Simulation summary

When orthorhombic BaSrRhH₅ [Imm2, no. 44] is calculated with DFT (PBEsol), the shear modulus (Hill average) is 22.72 GPa, the Young's modulus (Hill average) is 57.46 GPa, the Poisson's ratio (Hill average) is 0.264, the longitudinal speed of sound in a polycrystal is 3.869 km/s and the transverse speed of sound in a polycrystal is 2.189 km/s.

We ran DFT (PBEsol) on CuCd2InSe4 [I-42m] and found that its shear modulus (Hill average) is 18.39 GPa, its Young's modulus (Hill average) is 49.81 GPa, its elastic constant C11 is 70.15 GPa, its elastic constant C12 is 49.46 GPa, its elastic constant C13 is 50.00 GPa and its elastic constant C33 is 73.57 GPa.

When hexagonal Mo₂Co₃Al [P6₃/mmc, no. 194] is calculated with EAM (force field), the shear modulus (Hill average) is 45.86 GPa, the Young's modulus (Hill average) is 125.6 GPa, the energy relative to the Cmmm structure is -4.59 meV/atom, the Poisson's ratio (Hill average) is 0.369, the longitudinal speed of sound in a polycrystal is 5.295 km/s and the transverse speed of sound in a polycrystal is 2.410 km/s.

We ran MACE-MPA-0 (machine-learned potential) on tetragonal LaMnNP [P4/nmm, no. 129] and found that its shear modulus (Hill average) is 70.59 GPa, its Young's modulus (Hill average) is 183.6 GPa, its elastic constant C11 is 254.8 GPa, its elastic constant C12 is 127.1 GPa, its elastic constant C13 is 115.2 GPa and its elastic constant C33 is 182.5 GPa.

We ran PET-MAD-S 1.6+D3(BJ) (machine-learned potential) on C4H5BrIN3 [P-1] and found that its shear modulus (Hill average) is 5.07 GPa, its Young's modulus (Hill average) is 13.53 GPa and its Poisson's ratio (Hill average) is 0.334.

When CsRbPdC2 [P3m1] is calculated with DFT-LDA, the shear modulus (Hill average) is 14.54 GPa, the Young's modulus (Hill average) is 38.79 GPa, the elastic constant C11 is 38.47 GPa, the elastic constant C12 is 22.46 GPa and the elastic constant C13 is 13.64 GPa.

When rhombohedral CdZn₄S₂Se₃ [R3m, no. 160] is calculated with Stillinger-Weber (force field), the shear modulus (Hill average) is 33.74 GPa, the Young's modulus (Hill average) is 87.33 GPa, the elastic constant C11 is 114.2 GPa, the elastic constant C12 is 46.59 GPa, the elastic constant C13 is 46.50 GPa and the elastic constant C33 is 129.5 GPa.

When rhombohedral Sc₅SeTe₄ [R3̄m, no. 166] is calculated with MACE-MPA-0 (machine-learned potential), the shear modulus (Hill average) is 29.08 GPa, the Young's modulus (Hill average) is 75.35 GPa, the elastic constant C11 is 98.94 GPa, the elastic constant C12 is 32.52 GPa, the elastic constant C13 is 51.69 GPa and the elastic constant C33 is 83.72 GPa.